r²SCAN+rVV10 gives AmTc<sub>2</sub>O<sub>8</sub> (space group P-3m1) a formation energy per atom of -1.93 eV atom⁻¹.